r2SCAN+rVV10 predicts that O₂ precursor or reactant on an unpassivated monoclinic WO₃(001) surface (non-dissociative adsorption, θ = 0.92 nm⁻²) has a deformation energy of the surface of 0.01 eV, a deformation energy of the adsorbate of 0.00 eV, an interaction energy of the deformed adsorbate and surface of -0.30 eV, a nonlocal dispersion term of the adsorption energy of -0.14 eV, a zero-point energy change on adsorption of 0.03 eV and a highest harmonic wavenumber of the adsorbate of 1613 cm-1.
ωB97M-V/C-PCM//B3LYP-D4 with no outer waters gives the reaction [Ge(OH)₅]⁻ + C₉H₇NO ⇌ [Ge(C₉H₆NO)(OH)₄]⁻ + H₂O in aqueous solution (ligand, in any protonation state: 8-hydroxyquinolinate) (remark: not checked against measurements, and ωB97M-V/SMD's mean absolute error on binding constants is 9.3 log units) a log10 of the equilibrium constant at 25 °C of 2.5.
ωB97M-V/C-PCM//B3LYP-D4 gives H₃O⁺-assisted Si–O bond cleavage by H₃PO₄ in the low-k organosilicate cluster model Si(CH₃)(OH)₂-OSi(OH)₃ in aqueous solution (explicit solvation by 3 extra waters, 1 molar etchant in preassociated form, associative channel) (remark: this method missed its lab check) a Gibbs energy barrier at 25 °C (largest rise from the reactants or any minimum reached first) of 79.8 kJ/mol and a log10 of the Eyring rate per bond in s⁻¹ (25 °C, 1 mol/L of preassociated etchant) of -1.2.
r2SCAN+rVV10//rev-vdW-DF2 predicts that the reaction SiH2I2* → SiH2I* + I* on Si-terminated tetragonal WSi2(112) precovered with 4.8 CH3 per nm² (1.24 nm² cell) (remark: not checked against measurements; the surface itself rearranges) has a reaction energy (each species adsorbed separately) of -0.16 eV.
PBEsol on rescaled r2SCAN geometries predicts that argon hopping between interstitial positions in RuO₂ (ruthenium dioxide) in P4₂/mnm (remark: not checked against measurements; run without spin, though r2SCAN would give the crystal moments; the small cell strains the interstitial, raising its energy; reaching this path from the most stable site may cost more) has a migration barrier for diffusion along [001] (without zero-point energy) of 0.57 eV and a migration barrier for diffusion along [001] (with zero-point energy from r2SCAN) of 0.56 eV.
ωB97M-V/C-PCM//B3LYP-D4 gives the aqueous cleavage of the Ti-N bond of Ti(NH2)3-NHTi(NH2)3 (a cluster model of a nitrogen-rich nitride of Ti) by HF2⁻ (with 3 extra explicit water molecules and 1 M etchant, route where the new group first attaches to the metal) (remark: this method missed its lab check; no saddle was found, so a constrained structure stands in for it; includes the metal's uptake of water; the metal may hold too few waters; forms with a further bridge, which can be much lower, were left out) a Gibbs energy of the second transition state relative to the separated reactants (Ti-N breaks, 25 °C) of -306.7 kJ/mol.
harmonic transition-state theory on r2SCAN+rVV10//rev-vdW-DF2 predicts that the reaction Ti(NH2)Cp2* → TiCp2* + NH2* on N/Ti-terminated TiN(100) (remark: the same calculation in rev-vdW-DF2 missed its lab check on barriers) has a log10 of the forward rate constant in s⁻¹ (200 °C) of -3.8, a log10 of the forward rate constant in s⁻¹ (300 °C) of -0.8, a log10 of the forward rate constant in s⁻¹ (400 °C) of 1.3 and a log10 of the backward rate constant in s⁻¹ (300 °C, per site at unit coverages) of 10.6.
r2SCAN on HSE06 geometries predicts that vanadium on the silicon site adjacent to arsenic on the silicon site in 4H-silicon carbide (4H polytype, charge 0, spin 1, on the hexagonal site of Si and the quasi-cubic site of Si, about Cs symmetry, nucleus: Si with 4 C at 1.83 to 1.91 Å, 3.1 Å from the atom with the most spin, mean of 2 alike) (remark: the isotropic part lacks core polarization) has an isotropic ²⁹Si hyperfine coupling a of -17.1 MHz and an axial ²⁹Si hyperfine coupling b (A∥ = a + 2b) of -0.93 MHz.
r2SCAN+rVV10 predicts that a surface W atom (bonded to 10 W, and to N of the adsorbate; 0.1 Å above the adsorbate-free surface's top heavy atom; one of 4 alike) beside the adsorbed product of the step Ti(NMe2)3* → Ti(NMe2)2* + NMe2* (earlier: Ti(NMe2)4 dissociates at its bond to NMe2) on clean W(110) surface (θ = 0.88 nm⁻²) (remark: the product may have lower forms) has a shortest bond length W-W of 2.69 Å, a longest bond length W-W of 3.18 Å and a bond length W-N (to the adsorbate) of 2.22 Å.
HSE06 on r2SCAN geometries gives CdTe (cadmium telluride) in F4̄3m (hydrostatic tensile loading) (remark: not checked against measurements; in r2SCAN an instability sets in before the peak) an ideal hydrostatic tensile strength (estimated at r2SCAN's peak strain) of 6.24 GPa.
r2SCAN gives an In atom (bonded to 6 O; to 7 O without the defect; 2.47 Å from the defect) at an O vacancy (charge +2; the missing O was bonded to 4 In; nearest metals In at 2.2 Å, In at 2.3 Å, In at 2.3 Å, In at 2.5 Å and In at 3.6 Å) in amorphous indium gallium oxide with an atomic In:Ga ratio of 2:1 (remark: not checked against measurements; a learned potential made the glass; without the cell's charged background, about 0.2 eV higher per unit of positive charge; with the core hole its sign may differ) an initial-state In 1s binding-energy shift (relative to its element's mean in the defect-free film) of 0.24 eV and an initial-state In 1s binding-energy shift (relative to the same atom without the defect) of 0.27 eV.
rev-vdW-DF2 gives solid Mg(C2H12B2N)2(dme) (C2H12B2N has SMILES [BH3-][N+]([BH3-])(C)C) (molecular solid, C2/c, 4 f.u. per primitive cell) (remark: this method missed its lab check on differences between like compounds) a change in zero-point energy on sublimation of -1.3 kJ/mol.
r2SCAN+rVV10//rev-vdW-DF2 gives SiCl₃F* → SiCl₃* + F* on Si/Ti-terminated Ti₅Si₃(0001) (remark: the same calculation in rev-vdW-DF2 missed its lab check; run without spin, with rev-vdW-DF2's change with spin added; the program warned about an electronic state; the barrier may be too low, as DFT didn't follow the whole path) an activation barrier from the adsorbed reactant of 0.41 eV and an energy of the transition state relative to the gas-phase reactant of -1.99 eV.
RPBE//r2SCAN+rVV10 predicts that the reaction O-H* + SiH2(NEt2)2 → O-SiH2(NEt2)* + HNEt2 (first ligand exchange) on hydroxylated wurtzite ZnO(10-10), with 3.0 terminal OH, 3.0 bridging OH and 3.0 H2O per nm² (1.34 nm² cell) (remark: r2SCAN+rVV10 missed its lab check on barriers; a higher saddle may lie on the way; a lower path may exist; crowded by its periodic images) has an activation barrier (largest rise from a minimum to a saddle) of 0.55 eV and a transition-state energy (relative to the separated reactants) of 1.18 eV.
ωB97M-V/SMD//B3LYP-D4 with no outer waters gives aqueous [Mn(C2H3O2)(OH)(H2O)4] (distorted octahedral, sextet, ligand bound by 1 carboxyl O; ligand, in any protonation state: acetate) an intrinsic atomic orbital charge on Mn of 1.43 e, an intrinsic atomic orbital charge on the acetate ligand of -0.77 e, a mean intrinsic atomic orbital charge per water ligand of 0.02 e, an intrinsic atomic orbital charge on the hydroxide ligand of -0.75 e, an intrinsic atomic orbital charge on the most positive H of 0.430 e and a spin population on Mn of 4.79.
PBE0-D3(BJ) on r2SCAN+rVV10 geometries gives the reaction Si-O + H2S → Si-SH + H-O of one molecule with one Si-O bond in amorphous carbon-doped silicon oxide (SiCOH) with a methyl/Si molar ratio of one third (represented by Si₃₀C₁₀O₅₅H₃₀) (one scissile bond of 1.63 Å selected for a low-lying transition state, with 4 O around the target Si and 2 Si around the leaving O, whose other bond is at 126° to it) (remark: barely checked against measurements; the glass is a bond-switching model; probably about 0.2 eV too low, to judge by coupled cluster on molecules) a transition-state energy (relative to the free gas and the empty glass) of 1.19 eV and an activation barrier (from the molecule's lowest state beside the bond) of 1.67 eV.
RPBE//r2SCAN+rVV10 gives the etch step H2O2(g) → H2O (near the surface, with no covalent bond to it) + O (on the site's neighbour Si and a further Si), with the surface's Si-Si parted (the first reaction of H2O2 near the Si-Si back bond of (*Si)2(*SiH)SiH; biaxially strained by -2%) on Si(100)-(2×1), with one H on each dimer atom (1.14 nm² cell) (remark: r2SCAN+rVV10 missed its lab check on barriers; another bond may react more easily) an activation barrier (from the adsorbed state) of 0.82 eV, a transition-state energy (relative to the separated reactants) of 0.98 eV and an overall barrier (largest rise from any state to a later one) of 0.98 eV.
PBEsol predicts that CdS (cadmium sulfide) in P6₃mc (wurtzite, uniaxial tension along [0001], all other stress components relaxed) (remark: the same calculation in r2SCAN missed its lab check) has an ideal tensile strength (first peak of the true stress) of 11.0 GPa.
r2SCAN+rVV10 predicts that a T-phase (P4mm) PbZr₀.₅Ti₀.₅O₃ (001) layer between two grounded Ni (001) contacts (17 cation planes thick, ending in (Zr,Ti)O2, ordered alloy, fcc Ni strained to fit the film, abrupt single-domain model, at the interface that the polarization points toward) (remark: not checked against measurements) has a distance from the film's outermost cations to the electrode's first plane of 1.92 Å, a buckling of the electrode's first plane of 0.58 Å, a Bader charge of the nearer half of the electrode of -0.14 e/nm², a mean magnetic moment in the electrode's first plane of 0.69 μB, a mean Bader charge of the film's outermost O of -1.26 e and a greatest height of the film's O beyond its outermost cations of -0.21 Å.
r2SCAN gives SiO₂ (silica) in P4₂/mnm (rutile structure, uniaxial tensile stress along [110]) (remark: past the first instability in r2SCAN) a true tensile stress (at 20% tensile strain) of 33.9 GPa.
DD-RSH-CAM gives oxygen at an interstitial site (Oᵢ) in zinc-blende ZnSe (remark: a lower state may be missing; this method missed its lab check on levels) a zero phonon line (electron capture at charge +1) of 2.63 eV, a relaxation energy (electron capture at charge +1) of 0.70 eV, an emission peak if radiative (electron capture at charge +1) of 1.93 eV and an emission width at 300 K (electron capture at charge +1) of 0.50 eV.
ωB97M-V//ωB97X-D3(BJ) predicts that the gas-phase dissociative ionization e⁻ + La(SiMe3)Cl2 → LaCl2⁺ + SiMe3 + 2 e⁻ (remark: not checked against measurements) has a thermochemical threshold energy at 0 K of 8.32 eV.
ωB97M-V/SMD//B3LYP-D4 predicts that the breaking of the Al-P bond in a cluster model of AlP, AlCl₂(H₂O)-PH₂, on reaction with H₃PO₄ in the aqueous phase (with 3 extra explicit water molecules and 1 M etchant, route where the new group first attaches to the metal) (remark: this method missed its lab check; the vibrations don't confirm a saddle; includes the metal's uptake of water; the metal may hold too few waters) has a Gibbs energy of the second transition state relative to the separated reactants (Al-O forms, 25 °C) of -33.0 kJ/mol.
ωB97X-D3(BJ) gives the transition state of the gas-phase protolysis SiH2Cl2 + CH3C(O)OH → SiH2ClOC(CH3)(O) + HCl (singlet path) a magnitude of the imaginary frequency of 135 cm-1 and a total Hirshfeld charge on the first reactant's atoms of -0.27 e.